We ran PBEsol on Ni2Zn3Si in Fd-3m (r2SCAN structure) and found that its mean Fermi velocity is 6.24 ×10⁵ m/s. We ran CCSD(T)//PBE0-D3(BJ) on the gas-phase reaction Ga(OEt)3 + H2O → Ga(OH)(OEt)2 + EtOH (remark: not checked against measurements; the saddle lies below the separated products; the reactants first form a complex; the barrier from the reactants' complex may be much higher) and found that its activation enthalpy at 298 K (one step, from separated reactants) is -33.9 kJ/mol. We ran r2SCAN + a Boltzmann-Landauer line model on a polycrystalline fluorite CoSi2 interconnect line with a 0.5 nm nonconducting liner (trench twice as deep as wide, 295 K, diffuse walls, grains as long as the conductor is wide) (remark: not checked against measurements; some of the line model's inputs missed their lab checks; the comparison may favor copper; the grain boundaries' resistance may not be converged; a grain boundary is taken without spin, though a magnetic state lies lower; the grain boundaries' resistance may depend on the cell) and found that its ratio of its resistance to that of a Cu line with a 2 nm liner (10 nm wide trench) is 2.22, its ratio of its resistance to that of a Cu line with a 2 nm liner (20 nm wide trench) is 3.51 and its ratio of its resistance to that of a Cu line with a 2 nm liner (50 nm wide trench) is 4.49. When an O atom (bonded to 1 Ti at 1.74 Å and 1 Hf at 2.12 Å with an angle of 151°; 1.7 Å from the defect's centre; 1.9 Å into the amorphous HfO2 from the electrode's outer plane) at a Ti vacancy (in the electrode's outer plane) in a stack of metal-insulator-metal stack (amorphous HfO2, TiN(001) electrodes, O excess of 5.2 atoms/nm²) is calculated with PBEsol ΔSCF on r2SCAN geometries (remark: atoms' shifts narrowly missed their lab check; one small model of the interface; the stack has a lower, rebuilt form; atoms move off their sites; the oxide's binding energies are probably too high), the core-level O 1s binding energy (from the Fermi level, calibrated to one measured line) is 529.46 eV.